compound  system  theory  remark  result
NiCl2 surface with (10-14) orientation  reaction Ni(acnac)* + Cl* → Ni vacancy + NiCl(acnac)(g) (acnac = 4-iminopent-2-en-2-olate) at a top Ni atom (originally bonded to 5 Cl), 1.44 nm^2 surface supercell  HSE06-D3(BJ)//r2SCAN+rVV10  not checked against measurements; another spin state is close in energy  etch product desorption energy 2.72 eV
hydroxylated α-cristobalite SiO2(101) (single silanols, 4.9 OH/nm²)  band of the wag of CH2 bonded to C and Mo (mixed with the rock of CH3 bonded to C; one mode per cell) at the reacting site after the step O-MoCl4* + AlEt3 → O-MoEtCl3* + AlEt2Cl (earlier: MoCl5 binds at O-H and loses Cl as HCl), supercell cross-section 1.6 nm²  r2SCAN+rVV10  the product may have lower forms  proportion of the band due to the named motion 55 %
amorphous 3:1:2 indium-gallium-zinc oxide  Zn atom (bonded to 4 O; 3.25 Å from the defect) at an O vacancy holding one H (charge +1; as H on metal; the missing O was bonded to 1 In and 2 Zn; nearest metals Zn at 1.9 Å, Zn at 2.0 Å, In at 2.1 Å, In at 3.3 Å and Ga at 3.4 Å)  r2SCAN  not checked against measurements; a learned potential made the glass; without the cell's charged background, about 0.2 eV higher per unit of positive charge; with the core hole its sign may differ  initial-state contribution to the Zn 1s binding energy shift from the average over Zn atoms in the defect-free film 0.10 eV; initial-state Zn 1s core-level binding energy shift relative to the same atom in the defect-free structure 0.06 eV
amorphous 2:1:2 indium-gallium-zinc oxide  Ga atom (bonded to 4 O; 3.21 Å from the defect) at an O vacancy holding one H (charge +1; as H on metal; the missing O was bonded to 1 In, 1 Ga and 1 Zn; nearest metals Ga at 1.7 Å, In at 2.3 Å, Zn at 2.4 Å, In at 3.3 Å and Zn at 3.3 Å)  LAK on r2SCAN geometries  such values missed their lab check; a learned potential made the glass  C_Q(⁷¹Ga) -14.8 MHz